crystal & case & theory & remark & transition-state energy (relative to the separated reactants) [eV] & activation barrier (from the adsorbed state) [eV] & shift of the transition-state energy by the inhibitor (inhibited less uninhibited surface, each at its best site) [eV] \\
\hline
bare TiN(100) surface & reaction Mo(CO)6 → Mo(CO)5* + CO* at a full inhibitor layer of thiophene (bound by thiophene → C4H3S* + ½ H2; 3.9 per nm²), less one molecule per cell,, A = 1.78 nm² per cell & rev-vdW-DF2//r2SCAN+rVV10 & not checked against measurements; the inhibitors move aside, over an unknown barrier & 0.30 & 1.07 & 0.87 \\